DFT results

When TaB (tantalum monoboride) (space group Pnma, orthorhombic) is calculated with MS-B86bl, the DOS near EF (about ±0.2 eV) is 0.185 states/eV per atom. When CuCo3Ni2 (space group Amm2) is calculated with PBEsol, the DOS near EF (about ±0.2 eV) is 1.065 states/eV per atom, the spin polarization ratio near the Fermi energy is -70.36 % and the maximum site-projected spin moment is 1.721 μ_B. When Sc2CoAlGe (scandium cobalt aluminum germanide) (space group C2/m, monoclinic) is calculated with r2SCAN, the DOS near EF (about ±0.2 eV) is 0.615 states/eV per atom. We ran BLYP on B2 VRu (at 16 GPa) and found that its DOS near EF (about ±0.2 eV) is 1.739 states/eV per atom and its mean magnitude of the group velocity on the Fermi surface is 3.009 10⁵ m/s. We ran r2SCAN on MgSc2Fe (space group P4/mmm) and found that its DOS near EF (about ±0.2 eV) is 0.328 states/eV per atom. When FeRh4In5 (space group P4/mmm) is calculated with TM, the DOS near EF (about ±0.2 eV) is 0.406 states/eV per atom, the spin polarization ratio near the Fermi energy is -6.19 % and the maximum site-projected spin moment is 2.144 μ_B. When Hf2Fe6B (space group Fm-3m) is calculated with PBEsol, the DOS near EF (about ±0.2 eV) is 1.352 states/eV per atom, the spin polarization ratio near the Fermi energy is -44.64 % and the maximum site-projected spin moment is 0.871 μ_B. We ran r2SCAN on Cr6N (chromium nitride) (space group P-31m, trigonal) and found that its DOS near EF (about ±0.2 eV) is 1.052 states/eV per atom. When MgZrPdCd (space group F-43m) is calculated with PBEsol, the DOS near EF (about ±0.2 eV) is 0.512 states/eV per atom, the mean magnitude of the group velocity on the Fermi surface is 4.156 10⁵ m/s, the modulus of rigidity (Hill average) is 35.57 GPa, the Young's modulus (Voigt–Reuss–Hill average) is 96.22 GPa, the C11 is 132.7 GPa and the C12 is 96.82 GPa. When Ag2In3Sn intermetallic (space group C2/m, monoclinic) is calculated with AM05, the DOS near EF (about ±0.2 eV) is 0.422 states/eV per atom. We ran PBEsol on Hf3Al5 intermetallic (space group Pmmm, orthorhombic) and found that its DOS near EF (about ±0.2 eV) is 0.491 states/eV per atom. We ran PBEsol on ScP (space group P-6m2) (+3% uniaxial strain along [11-20], other dimensions held) and found that its DOS near EF (about ±0.2 eV) is 0.203 states/eV per atom, its mean magnitude of the group velocity on the Fermi surface is 3.985 10⁵ m/s, its strain energy Es is 7.769 meV/atom and its uniaxial stress (tension positive) is 4.380 GPa. We ran SOGGA on CaPdAs (calcium palladium arsenide) (space group P-6m2, hexagonal) and found that its DOS near EF (about ±0.2 eV) is 0.425 states/eV per atom and its mean magnitude of the group velocity on the Fermi surface is 6.453 10⁵ m/s. When Pb3SiC6 (space group R3m, rhombohedral) is calculated with vdW-DF, the DOS near EF (about ±0.2 eV) is 0.283 states/eV per atom. When Sr2FeMoSe6 (strontium iron molybdenum selenide) (space group Fm-3m, cubic) is calculated with LDA (VWN), the DOS near EF (about ±0.2 eV) is 0.938 states/eV per atom, the spin polarization ratio near the Fermi energy is -2.04 % and the maximum site-projected spin moment is 2.732 μ_B. When HgBeP (mercury beryllium phosphide) (space group P63/mmc, hexagonal) is calculated with revTPSS, the DOS near EF (about ±0.2 eV) is 0.288 states/eV per atom. When Cu2HgPbS2Te2 (space group Fmm2) (on the lattice of Cu2HgGeS2Te2) is calculated with HSE06, the DOS near EF (about ±0.2 eV) is 0.062 states/eV per atom. We ran r2SCAN on LaNiSnSi (lanthanum nickel tin silicide) (space group Cmcm, orthorhombic) (+1.8% shear, axes [100] and [010]) and found that its DOS near EF (about ±0.2 eV) is 0.391 states/eV per atom, its strain energy Es is 0.839 meV/atom and its shear component of the stress tensor is 0.717 GPa. When CoPt7Si2 (space group I4/mmm) is calculated with LDA, the DOS near EF (about ±0.2 eV) is 0.847 states/eV per atom, the spin polarization ratio near the Fermi energy is -54.39 % and the maximum site-projected spin moment is 2.083 μ_B. When HfTiNbSn intermetallic (space group P4mm, tetragonal) ((001) in-plane biaxial strain of +1.6%) is calculated with TASK, the DOS near EF (about ±0.2 eV) is 0.575 states/eV per atom and the mean magnitude of the group velocity on the Fermi surface is 4.210 10⁵ m/s. We ran TASK on Au2In4Sn intermetallic (space group I4mm, tetragonal) (uniaxially strained by -3.6% along [001]) and found that its DOS near EF (about ±0.2 eV) is 0.389 states/eV per atom. We ran LDA on ReCoGe (space group P-62m) and found that its DOS near EF (about ±0.2 eV) is 1.092 states/eV per atom and its maximum site-projected spin moment is 0.000 μ_B. When WGaI6 (tungsten gallium iodide) (space group F-43m, cubic) is calculated with WC, the DOS near EF (about ±0.2 eV) is 0.778 states/eV per atom. We ran WC on GeSiC (space group Ima2) (at 3 GPa) and found that its DOS near EF (about ±0.2 eV) is 0.372 states/eV per atom. When BaIr2BAs (space group I4mm) is calculated with MS-B86bl, the DOS near EF (about ±0.2 eV) is 0.277 states/eV per atom. We ran LDA on ZrTi2VC4 (zirconium titanium vanadium carbide) (space group C2/m, monoclinic) ((001) in-plane biaxial strain of -1.2%) (remark: doubtful: the average over energy may be far from the value at the Fermi level itself, and can even change the other way) and found that its DOS near EF (about ±0.2 eV) is 0.279 states/eV per atom. We ran r2SCAN on Mn4CoAl5 intermetallic (space group P4/mmm, tetragonal) (+1% equibiaxial strain in (001), other strain components zero) and found that its DOS near EF (about ±0.2 eV) is 0.494 states/eV per atom, its spin polarization ratio near the Fermi energy is -34.29 %, its maximum site-projected spin moment is 2.906 μ_B, its strain energy Es is 2.492 meV/atom and its mean biaxial stress (tension positive) is 2.886 GPa. When RuPd2NiSi4 (ruthenium palladium nickel silicide) (space group Pm, monoclinic) (uniaxially strained by +1% along [010]) is calculated with r2SCAN, the DOS near EF (about ±0.2 eV) is 0.228 states/eV per atom, the strain energy Es is 0.549 meV/atom and the uniaxial stress (tension positive) is 1.169 GPa. When CoFe7 intermetallic (space group Fm-3m, cubic) is calculated with TASK, the DOS near EF (about ±0.2 eV) is 0.777 states/eV per atom, the spin polarization ratio near the Fermi energy is -64.92 % and the maximum site-projected spin moment is 2.955 μ_B. We ran LDA on Y2Ni2Ga3 (space group C2/m) and found that its DOS near EF (about ±0.2 eV) is 0.712 states/eV per atom. We ran PBEsol on Li2CuIn intermetallic (space group F-43m, cubic) and found that its DOS near EF (about ±0.2 eV) is 0.320 states/eV per atom, its mean magnitude of the group velocity on the Fermi surface is 10.02 10⁵ m/s, its modulus of rigidity (Hill average) is 28.23 GPa, its Young's modulus (Voigt–Reuss–Hill average) is 72.15 GPa, its C11 is 71.32 GPa and its C12 is 45.53 GPa. When Yb2AgAuIn4 intermetallic (space group Amm2, orthorhombic) (uniaxially strained by -3% along [010]) is calculated with LDA (remark: doubtful), the DOS near EF (about ±0.2 eV) is 0.339 states/eV per atom.